{"formula": "yttrium silver selenide (YAg3Se3)", "sg": "R-3, No. 148", "case": "CB electrons", "xc": "r2SCAN + spin-orbit coupling", "Seebeck coefficient at 300 K (doping 1e+18 per cm³) [μV/K]": -268, "Seebeck coefficient at 300 K (doping 1e+19 per cm³) [μV/K]": -104, "Seebeck coefficient at 300 K (doping 1e+20 per cm³) [μV/K]": -30}
{"formula": "orthorhombic yttrium orthoaluminate", "case": "mobile holes (h⁺)", "xc": "r2SCAN + spin-orbit coupling", "Seebeck coefficient at 300 K (doping 1e+18 per cm³) [μV/K]": 664, "Seebeck coefficient at 300 K (doping 1e+19 per cm³) [μV/K]": 467, "Seebeck coefficient at 300 K (doping 1e+20 per cm³) [μV/K]": 283, "Seebeck coefficient at 300 K (doping 1e+21 per cm³) [μV/K]": 142}
{"formula": "barium silver indium selenide (BaAgInSe3)", "sg": "P2_1/m, No. 11", "case": "CB electrons", "xc": "r2SCAN + spin-orbit coupling", "remark": "The undoped crystal's own electrons and holes change the coefficient by 10 μV/K or more up to 10¹⁸ per cm³ at 900 K, and the second set's often at heavier doping and lower temperature too. Those values hang on the gap, and on giving electrons and holes the same relaxation time. r2SCAN usually makes a gap too narrow. HSE06 gives these bands a gap of 1.30 eV", "Seebeck coefficient at 300 K (doping 1e+18 per cm³) [μV/K]": -278, "Seebeck coefficient at 300 K (doping 1e+19 per cm³) [μV/K]": -112, "Seebeck coefficient at 300 K (doping 1e+20 per cm³) [μV/K]": -72, "Seebeck coefficient at 300 K (doping 1e+21 per cm³) [μV/K]": -40}
{"formula": "rubidium silver tantalum sulfide (Rb2AgTaS4)", "sg": "Fddd, No. 70", "case": "mobile holes (h⁺)", "xc": "r2SCAN + spin-orbit coupling", "Seebeck coefficient at 300 K (doping 1e+18 per cm³) [μV/K]": 640, "Seebeck coefficient at 300 K (doping 1e+19 per cm³) [μV/K]": 443, "Seebeck coefficient at 300 K (doping 1e+20 per cm³) [μV/K]": 250, "Seebeck coefficient at 300 K (doping 1e+21 per cm³) [μV/K]": 95}
{"formula": "Ca3P4Si2", "sg": "P2_1/c, No. 14", "case": "CB electrons", "xc": "r2SCAN + spin-orbit coupling", "remark": "The undoped crystal's own electrons and holes change the coefficient by 10 μV/K or more up to 10¹⁸ per cm³ at 900 K, and the second set's often at heavier doping and lower temperature too. Those values hang on the gap, and on giving electrons and holes the same relaxation time. r2SCAN usually makes a gap too narrow. HSE06 gives these bands a gap of 1.52 eV", "Seebeck coefficient at 300 K (doping 1e+18 per cm³) [μV/K]": -538, "Seebeck coefficient at 300 K (doping 1e+19 per cm³) [μV/K]": -341, "Seebeck coefficient at 300 K (doping 1e+20 per cm³) [μV/K]": -154, "Seebeck coefficient at 300 K (doping 1e+21 per cm³) [μV/K]": -39}
{"formula": "barium terbium niobium oxide (Ba2TbNbO6)", "sg": "I4/m, No. 87", "case": "CB electrons", "xc": "HSE", "Seebeck coefficient at 300 K (doping 1e+18 per cm³) [μV/K]": -651, "Seebeck coefficient at 300 K (doping 1e+19 per cm³) [μV/K]": -453, "Seebeck coefficient at 300 K (doping 1e+20 per cm³) [μV/K]": -256, "Seebeck coefficient at 300 K (doping 1e+21 per cm³) [μV/K]": -85}
{"formula": "strontium aluminum molybdenum oxide (Sr4Al6MoO16)", "sg": "I-4m2, No. 119", "case": "mobile holes (h⁺)", "xc": "HSE06 + spin-orbit coupling", "Seebeck coefficient at 300 K (doping 1e+18 per cm³) [μV/K]": 568, "Seebeck coefficient at 300 K (doping 1e+19 per cm³) [μV/K]": 370, "Seebeck coefficient at 300 K (doping 1e+20 per cm³) [μV/K]": 184, "Seebeck coefficient at 300 K (doping 1e+21 per cm³) [μV/K]": 56}
{"formula": "GeIn2MgN4", "sg": "I-42m, No. 121", "case": "mobile holes (h⁺)", "xc": "HSE06 + spin-orbit coupling", "Seebeck coefficient at 300 K (doping 1e+18 per cm³) [μV/K]": 586, "Seebeck coefficient at 300 K (doping 1e+19 per cm³) [μV/K]": 389, "Seebeck coefficient at 300 K (doping 1e+20 per cm³) [μV/K]": 204, "Seebeck coefficient at 300 K (doping 1e+21 per cm³) [μV/K]": 95}
{"formula": "zirconium palladium germanide (ZrPdGe)", "sg": "Pnma, No. 62", "case": "mobile holes (h⁺)", "xc": "r2SCAN + spin-orbit coupling", "remark": "The undoped crystal's own electrons and holes change the coefficient by 10 μV/K or more up to 10²⁰ per cm³ at 300 K, up to 10²¹ at 600 K and up to 10²¹ at 900 K, and the second set's often at heavier doping and lower temperature too. Those values, of which some even have their sign reversed, hang on the overlap, and on giving electrons and holes the same relaxation time. HSE06 gives these bands no gap", "Seebeck coefficient at 300 K (doping 1e+18 per cm³) [μV/K]": -24, "Seebeck coefficient at 300 K (doping 1e+19 per cm³) [μV/K]": -23, "Seebeck coefficient at 300 K (doping 1e+20 per cm³) [μV/K]": -4, "Seebeck coefficient at 300 K (doping 1e+21 per cm³) [μV/K]": 56}
{"formula": "NaBaBi intermetallic", "sg": "P-62m, No. 189", "case": "mobile holes (h⁺)", "xc": "r2SCAN + spin-orbit coupling", "remark": "The undoped crystal's own electrons and holes change the coefficient by 10 μV/K or more up to 10¹⁸ per cm³ at 600 K and up to 10¹⁹ at 900 K, and the second set's often at heavier doping and lower temperature too. Those values, of which some even have their sign reversed, hang on the gap, and on giving electrons and holes the same relaxation time. r2SCAN usually makes a gap too narrow. HSE06 gives these bands a gap of 0.47 eV", "Seebeck coefficient at 300 K (doping 1e+18 per cm³) [μV/K]": 357, "Seebeck coefficient at 300 K (doping 1e+19 per cm³) [μV/K]": 184, "Seebeck coefficient at 300 K (doping 1e+20 per cm³) [μV/K]": 82, "Seebeck coefficient at 300 K (doping 1e+21 per cm³) [μV/K]": 33}
{"formula": "RbBiSiS4", "sg": "P21/c", "case": "holes", "xc": "HSE06 + spin-orbit coupling", "Seebeck coefficient at 300 K (doping 1e+18 per cm³) [μV/K]": 672, "Seebeck coefficient at 300 K (doping 1e+19 per cm³) [μV/K]": 474, "Seebeck coefficient at 300 K (doping 1e+20 per cm³) [μV/K]": 278, "Seebeck coefficient at 300 K (doping 1e+21 per cm³) [μV/K]": 97}
{"formula": "monoclinic silver thiocyanate", "case": "CB electrons", "xc": "HSE06 + spin-orbit coupling", "Seebeck coefficient at 300 K (doping 1e+18 per cm³) [μV/K]": -518, "Seebeck coefficient at 300 K (doping 1e+19 per cm³) [μV/K]": -322, "Seebeck coefficient at 300 K (doping 1e+20 per cm³) [μV/K]": -145, "Seebeck coefficient at 300 K (doping 1e+21 per cm³) [μV/K]": -51}
{"formula": "lutetium bismuth oxide (Lu3BiO3)", "sg": "C2/m, No. 12", "case": "CB electrons", "xc": "HSE06 + spin-orbit coupling", "Seebeck coefficient at 300 K (doping 1e+18 per cm³) [μV/K]": -685, "Seebeck coefficient at 300 K (doping 1e+19 per cm³) [μV/K]": -488, "Seebeck coefficient at 300 K (doping 1e+20 per cm³) [μV/K]": -291, "Seebeck coefficient at 300 K (doping 1e+21 per cm³) [μV/K]": -97}
{"formula": "BaAsS2", "sg": "P21/c", "case": "electrons", "xc": "r2SCAN + spin-orbit coupling", "Seebeck coefficient at 300 K (doping 1e+18 per cm³) [μV/K]": -540, "Seebeck coefficient at 300 K (doping 1e+19 per cm³) [μV/K]": -344, "Seebeck coefficient at 300 K (doping 1e+20 per cm³) [μV/K]": -158, "Seebeck coefficient at 300 K (doping 1e+21 per cm³) [μV/K]": -32}
{"formula": "La(CO3)F (lanthanum fluorocarbonate)", "sg": "P-62m, No. 189", "case": "mobile holes (h⁺)", "xc": "r2SCAN + spin-orbit coupling", "Seebeck coefficient at 300 K (doping 1e+18 per cm³) [μV/K]": 777, "Seebeck coefficient at 300 K (doping 1e+19 per cm³) [μV/K]": 579, "Seebeck coefficient at 300 K (doping 1e+20 per cm³) [μV/K]": 382, "Seebeck coefficient at 300 K (doping 1e+21 per cm³) [μV/K]": 190}
{"formula": "AsBFH4NO4", "sg": "Cc, No. 9", "case": "mobile holes (h⁺)", "xc": "r2SCAN + spin-orbit coupling", "remark": "The holes are so heavy that they may hop rather than move in bands, which the calculation assumes", "Seebeck coefficient at 300 K (doping 1e+18 per cm³) [μV/K]": 817, "Seebeck coefficient at 300 K (doping 1e+19 per cm³) [μV/K]": 619, "Seebeck coefficient at 300 K (doping 1e+20 per cm³) [μV/K]": 420, "Seebeck coefficient at 300 K (doping 1e+21 per cm³) [μV/K]": 221}
{"formula": "LaPdBi", "sg": "F-43m", "case": "electrons", "xc": "r2SCAN + spin-orbit coupling", "remark": "The undoped crystal's own electrons and holes change the coefficient by 10 μV/K or more up to 10¹⁹ per cm³ at 300 K, up to 10²⁰ at 600 K and up to 10²⁰ at 900 K, and the second set's often at heavier doping and lower temperature too. Those values, of which some even have their sign reversed, hang on the gap, and on giving electrons and holes the same relaxation time. HSE06 gives these bands a gap of 0.24 eV", "Seebeck coefficient at 300 K (doping 1e+18 per cm³) [μV/K]": -104, "Seebeck coefficient at 300 K (doping 1e+19 per cm³) [μV/K]": -396, "Seebeck coefficient at 300 K (doping 1e+20 per cm³) [μV/K]": -220, "Seebeck coefficient at 300 K (doping 1e+21 per cm³) [μV/K]": -55}
{"formula": "lutetium bismuth oxide (LuBiO3)", "sg": "R3c, No. 161", "case": "mobile holes (h⁺)", "xc": "r2SCAN + spin-orbit coupling", "Seebeck coefficient at 300 K (doping 1e+18 per cm³) [μV/K]": 797, "Seebeck coefficient at 300 K (doping 1e+19 per cm³) [μV/K]": 598, "Seebeck coefficient at 300 K (doping 1e+20 per cm³) [μV/K]": 401, "Seebeck coefficient at 300 K (doping 1e+21 per cm³) [μV/K]": 207}
{"formula": "ordered AgTe0.5Se0.5", "sg": "Cm, No. 8", "case": "mobile holes (h⁺)", "xc": "r2SCAN + spin-orbit coupling", "remark": "The undoped crystal's own electrons and holes change the coefficient by 10 μV/K or more up to 10²¹ per cm³ at 300 K, up to 10²¹ at 600 K and up to 10²¹ at 900 K, and the second set's often at heavier doping and lower temperature too. Those values, of which some even have their sign reversed, hang on the overlap, and on giving electrons and holes the same relaxation time. r2SCAN can close a real gap. HSE06 gives these bands no gap", "Seebeck coefficient at 300 K (doping 1e+18 per cm³) [μV/K]": -10, "Seebeck coefficient at 300 K (doping 1e+19 per cm³) [μV/K]": -10, "Seebeck coefficient at 300 K (doping 1e+20 per cm³) [μV/K]": -10, "Seebeck coefficient at 300 K (doping 1e+21 per cm³) [μV/K]": -8}
{"formula": "cesium lithium niobium sulfide (Cs2LiNbS4)", "sg": "P-1, No. 2", "case": "CB electrons", "xc": "r2SCAN + spin-orbit coupling", "Seebeck coefficient at 300 K (doping 1e+18 per cm³) [μV/K]": -610, "Seebeck coefficient at 300 K (doping 1e+19 per cm³) [μV/K]": -413, "Seebeck coefficient at 300 K (doping 1e+20 per cm³) [μV/K]": -226, "Seebeck coefficient at 300 K (doping 1e+21 per cm³) [μV/K]": -88}
{"formula": "BiIrS", "sg": "P213", "case": "electrons", "xc": "r2SCAN + spin-orbit coupling", "remark": "The undoped crystal's own electrons and holes change the coefficient by 10 μV/K or more up to 10¹⁸ per cm³ at 600 K and up to 10¹⁹ at 900 K, and the second set's often at heavier doping and lower temperature too. Those values hang on the gap, and on giving electrons and holes the same relaxation time. r2SCAN usually makes a gap too narrow. HSE06 gives these bands a gap of 1.20 eV", "Seebeck coefficient at 300 K (doping 1e+18 per cm³) [μV/K]": -548, "Seebeck coefficient at 300 K (doping 1e+19 per cm³) [μV/K]": -352, "Seebeck coefficient at 300 K (doping 1e+20 per cm³) [μV/K]": -175, "Seebeck coefficient at 300 K (doping 1e+21 per cm³) [μV/K]": -80}
{"formula": "AsBa2InS5", "sg": "Cmc2_1, No. 36", "case": "mobile holes (h⁺)", "xc": "HSE06 + spin-orbit coupling", "Seebeck coefficient at 300 K (doping 1e+18 per cm³) [μV/K]": 589, "Seebeck coefficient at 300 K (doping 1e+19 per cm³) [μV/K]": 391, "Seebeck coefficient at 300 K (doping 1e+20 per cm³) [μV/K]": 197, "Seebeck coefficient at 300 K (doping 1e+21 per cm³) [μV/K]": 38}
{"formula": "orthorhombic perovskite barium metaplumbate", "case": "CB electrons", "xc": "r2SCAN + spin-orbit coupling", "remark": "The undoped crystal's own electrons and holes change the coefficient by 10 μV/K or more up to 10¹⁸ per cm³ at 300 K, up to 10¹⁹ at 600 K and up to 10²⁰ at 900 K, and the second set's often at heavier doping and lower temperature too. Those values hang on the gap, and on giving electrons and holes the same relaxation time. r2SCAN usually makes a gap too narrow. HSE06 gives these bands a gap of 0.49 eV", "Seebeck coefficient at 300 K (doping 1e+18 per cm³) [μV/K]": -386, "Seebeck coefficient at 300 K (doping 1e+19 per cm³) [μV/K]": -220, "Seebeck coefficient at 300 K (doping 1e+20 per cm³) [μV/K]": -71}
{"formula": "Bi4Si3O12", "sg": "I-43d", "case": "holes", "xc": "HSE06 + spin-orbit coupling", "Seebeck coefficient at 300 K (doping 1e+18 per cm³) [μV/K]": 603, "Seebeck coefficient at 300 K (doping 1e+19 per cm³) [μV/K]": 405, "Seebeck coefficient at 300 K (doping 1e+20 per cm³) [μV/K]": 214, "Seebeck coefficient at 300 K (doping 1e+21 per cm³) [μV/K]": 69}